Calculated properties

YZrCu4 [Pmmm] / r2SCAN meta-GGA / Y 4d electron count per atom (filled states) 2.4 / centre of gravity of the occupied Y 4d states with respect to the Fermi energy -2.37 eV / Zr 4d electron count per atom (filled states) 3.2 / centre of gravity of the occupied Zr 4d states with respect to the Fermi energy -2.12 eV / Cu 3d electron count per atom (filled states) 9.7 / centre of gravity of the occupied Cu 3d states with respect to the Fermi energy -3.26 eV
technetium tetrabromide [Pbca] / r²SCAN+rVV10 / paramagnetic Curie temperature θ_p -52 K
InTe [P63/mmc] / r²SCAN+rVV10 / VB1–VB2 splitting 0.87 eV
Tl2PdI2Br4 [C2/m] / r²SCAN+rVV10 / formation energy relative to the convex hull 9 meV atom⁻¹ / crystal binding energy relative to isolated atoms 2.58 eV atom⁻¹ / density 6.47 g/cm³ / E_form (SOC) -0.538 eV atom⁻¹
Mn₂AuSe₄ [Fd3̄m] / r²SCAN+SOC / m_L(Au) with spins along the a direction 0.051 μB / m_L(Mn) with spins along the a direction 0.013 μB / m_L(Se) with spins along the a direction 0.007 μB
Sc₆Rh₇Ga₁₆ [Fm3̄m] / r2SCAN meta-GGA / volume 16.1 Å3/atom
Pd₂SnTe [P6̄m2] / r2SCAN meta-GGA / ħω_p 4.93 eV / rms band velocity at the Fermi level 7.58 ×10⁵ m/s / ρ·λ 16.3 ×10⁻¹⁶ Ω m² / lowest plasma frequency ω_p 4.48 eV / plasma frequency along the direction where it is highest 5.14 eV / resistivity × MFP along the best axis 15.2 ×10⁻¹⁶ Ω m²
RbNpCl5 [C2/c] / r²SCAN+U / occupied Cl 3p band center relative to the valence band maximum -1.64 eV